With a constant relaxation time in r²SCAN with spin-orbit coupling, we obtain for Al₄HfC₄ (No. 186) (temperature: 300) an intrinsic (undoped) thermoelectric power at 300 K of -314 μV K⁻¹.